Computed values

## LaScTa2O8 [C2, #5]
SG4 results
mean electron mass: 1.41 m_e